Calculated properties

crystal & symmetry & theory & result \\
\hline
CaCu2AlSi & Imm2 & DFT-r2SCAN & second-order elastic constant C44 47.1 GPa; second-order elastic constant C55 52.7 GPa; second-order elastic constant C66 37.8 GPa \\
La2AgF8 & C2/m, monoclinic & DFT-r2SCAN & second-order elastic constant C44 6.2 GPa; second-order elastic constant C55 13.2 GPa; second-order elastic constant C66 24.4 GPa; second-order elastic constant C15 -3.9 GPa; second-order elastic constant C25 0.4 GPa; second-order elastic constant C35 -17.0 GPa \\
Sr3In4Pb & Cmcm, orthorhombic & DFT-r2SCAN & second-order elastic constant C44 23.7 GPa; second-order elastic constant C55 27.1 GPa; second-order elastic constant C66 22.9 GPa \\
La2Te2S & Ibam & r2SCAN+rVV10 & second-order elastic constant C11 78.0 GPa; second-order elastic constant C12 48.0 GPa; second-order elastic constant C13 29.0 GPa; second-order elastic constant C22 113 GPa; second-order elastic constant C23 28.5 GPa; second-order elastic constant C33 82.2 GPa \\
CaPd7As2 & I4/mmm, tetragonal & DFT-r2SCAN & second-order elastic constant C11 171 GPa; second-order elastic constant C12 116 GPa; second-order elastic constant C13 102 GPa; second-order elastic constant C33 183 GPa; second-order elastic constant C44 44.4 GPa; second-order elastic constant C66 27.6 GPa \\
NbRhS4 & Pmn21 & r2SCAN+rVV10 & second-order elastic constant C11 185 GPa; second-order elastic constant C12 46.6 GPa; second-order elastic constant C13 16.1 GPa; second-order elastic constant C22 143 GPa; second-order elastic constant C23 14.8 GPa; second-order elastic constant C33 40.7 GPa \\
cobalt hydrogencyanamide & Pnnm, orthorhombic & DFT-r2SCAN & second-order elastic constant C11 57.0 GPa; second-order elastic constant C12 39.1 GPa; second-order elastic constant C13 11.3 GPa; second-order elastic constant C22 67.2 GPa; second-order elastic constant C23 10.9 GPa; second-order elastic constant C33 70.7 GPa \\
Sr2VO3(PO4) & Cm & DFT-r2SCAN & second-order elastic constant C44 39.5 GPa; second-order elastic constant C55 45.9 GPa; second-order elastic constant C66 21.7 GPa; second-order elastic constant C15 -15.4 GPa; second-order elastic constant C25 25.3 GPa; second-order elastic constant C35 4.9 GPa \\
YPt6Cu & P4/mmm, tetragonal & DFT-r2SCAN & second-order elastic constant C11 269 GPa; second-order elastic constant C12 179 GPa; second-order elastic constant C13 176 GPa; second-order elastic constant C33 279 GPa; second-order elastic constant C44 90.1 GPa; second-order elastic constant C66 79.6 GPa \\
RbLiS & P4/nmm, tetragonal & DFT-r2SCAN & second-order elastic constant C11 53.1 GPa; second-order elastic constant C12 14.1 GPa; second-order elastic constant C13 17.7 GPa; second-order elastic constant C33 40.4 GPa; second-order elastic constant C44 12.6 GPa; second-order elastic constant C66 28.5 GPa \\
Ag2SiTe3 & P21/c & r2SCAN+rVV10 & second-order elastic constant C44 14.2 GPa; second-order elastic constant C55 15.5 GPa; second-order elastic constant C66 8.3 GPa; second-order elastic constant C15 -3.1 GPa; second-order elastic constant C25 3.7 GPa; second-order elastic constant C35 2.3 GPa \\
C6H6LaNO8S & P-1, triclinic & r2SCAN+rVV10 & second-order elastic constant C45 -4.9 GPa; second-order elastic constant C46 0.9 GPa; second-order elastic constant C56 0.3 GPa \\
ScPdZn & Cmcm, orthorhombic & DFT-r2SCAN & second-order elastic constant C11 187 GPa; second-order elastic constant C12 88.5 GPa; second-order elastic constant C13 93.6 GPa; second-order elastic constant C22 151 GPa; second-order elastic constant C23 78.4 GPa; second-order elastic constant C33 178 GPa \\
rutile chromium dioxide & - & r2SCAN+U & second-order elastic constant C11 308 GPa; second-order elastic constant C12 226 GPa; second-order elastic constant C13 164 GPa; second-order elastic constant C33 489 GPa; second-order elastic constant C44 137 GPa; second-order elastic constant C66 236 GPa \\
BaAu2SiSe3S & P1, triclinic & r2SCAN+rVV10 & second-order elastic constant C44 8.2 GPa; second-order elastic constant C55 16.0 GPa; second-order elastic constant C66 15.6 GPa; second-order elastic constant C14 -6.9 GPa; second-order elastic constant C15 0.0 GPa; second-order elastic constant C16 0.4 GPa \\
Nb2TeS3 & Pm & r2SCAN+rVV10 & second-order elastic constant C11 156 GPa; second-order elastic constant C12 46.0 GPa; second-order elastic constant C13 8.5 GPa; second-order elastic constant C22 152 GPa; second-order elastic constant C23 8.4 GPa; second-order elastic constant C33 40.5 GPa \\
HfZr2C2 & Immm, orthorhombic & DFT-r2SCAN & second-order elastic constant C44 80.3 GPa; second-order elastic constant C55 104 GPa; second-order elastic constant C66 121 GPa \\
HfZr2N & Cmc21 & DFT-r2SCAN & second-order elastic constant C11 293 GPa; second-order elastic constant C12 82.2 GPa; second-order elastic constant C13 60.3 GPa; second-order elastic constant C22 236 GPa; second-order elastic constant C23 96.0 GPa; second-order elastic constant C33 249 GPa \\
ordered Sr0.5Ca0.5Si & Amm2, orthorhombic & DFT-r2SCAN & second-order elastic constant C44 33.3 GPa; second-order elastic constant C55 32.5 GPa; second-order elastic constant C66 51.4 GPa \\
La3O3S & R-3, rhombohedral & DFT-r2SCAN & second-order elastic constant C15 1.8 GPa \\
CeB4O6(OH)2Cl & Cc, monoclinic & r2SCAN+U & second-order elastic constant C11 210 GPa; second-order elastic constant C12 40.5 GPa; second-order elastic constant C13 34.6 GPa; second-order elastic constant C22 211 GPa; second-order elastic constant C23 38.4 GPa; second-order elastic constant C33 120 GPa \\
Ba2Rh2Zn3 & C2/m, monoclinic & DFT-r2SCAN & second-order elastic constant C11 89.5 GPa; second-order elastic constant C12 31.9 GPa; second-order elastic constant C13 36.9 GPa; second-order elastic constant C22 109 GPa; second-order elastic constant C23 61.8 GPa; second-order elastic constant C33 87.7 GPa \\
ScTi3 & Cmcm, orthorhombic & DFT-r2SCAN & second-order elastic constant C44 45.3 GPa; second-order elastic constant C55 52.4 GPa; second-order elastic constant C66 53.5 GPa \\
Co3Ir & Pmmn, orthorhombic & DFT-r2SCAN & second-order elastic constant C44 73.9 GPa; second-order elastic constant C55 76.9 GPa; second-order elastic constant C66 99.2 GPa \\
BaSr4Ca8 & C2/m, monoclinic & DFT-r2SCAN & second-order elastic constant C11 24.1 GPa; second-order elastic constant C12 12.7 GPa; second-order elastic constant C13 7.0 GPa; second-order elastic constant C22 17.9 GPa; second-order elastic constant C23 12.4 GPa; second-order elastic constant C33 23.7 GPa \\
RhCu5Zn6 & Cmmm & DFT-r2SCAN & second-order elastic constant C11 182 GPa; second-order elastic constant C12 108 GPa; second-order elastic constant C13 137 GPa; second-order elastic constant C22 182 GPa; second-order elastic constant C23 132 GPa; second-order elastic constant C33 156 GPa \\
TaVW2S8 & Pmm2, orthorhombic & r2SCAN+rVV10 & second-order elastic constant C11 225 GPa; second-order elastic constant C12 8.6 GPa; second-order elastic constant C13 57.2 GPa; second-order elastic constant C22 54.1 GPa; second-order elastic constant C23 7.9 GPa; second-order elastic constant C33 222 GPa \\
C7H11KO9S & P-1, triclinic & r2SCAN+rVV10 & second-order elastic constant C44 6.8 GPa; second-order elastic constant C55 9.9 GPa; second-order elastic constant C66 6.4 GPa; second-order elastic constant C14 2.8 GPa; second-order elastic constant C15 -1.6 GPa; second-order elastic constant C16 0.0 GPa \\
Sc2AuZn2 & I4mm, tetragonal & DFT-r2SCAN & second-order elastic constant C11 129 GPa; second-order elastic constant C12 84.6 GPa; second-order elastic constant C13 75.5 GPa; second-order elastic constant C33 139 GPa; second-order elastic constant C44 70.6 GPa; second-order elastic constant C66 84.3 GPa \\
manganese fluorosilicate & R-3, rhombohedral & r2SCAN+U & second-order elastic constant C15 -13.2 GPa \\
Nb2Co5Ir & Amm2 & DFT-r2SCAN & second-order elastic constant C11 389 GPa; second-order elastic constant C12 118 GPa; second-order elastic constant C13 113 GPa; second-order elastic constant C22 356 GPa; second-order elastic constant C23 151 GPa; second-order elastic constant C33 349 GPa \\
C2H3BF4LiN & P21/c & r2SCAN+rVV10 & second-order elastic constant C11 21.7 GPa; second-order elastic constant C12 10.4 GPa; second-order elastic constant C13 8.8 GPa; second-order elastic constant C22 19.2 GPa; second-order elastic constant C23 8.0 GPa; second-order elastic constant C33 19.3 GPa \\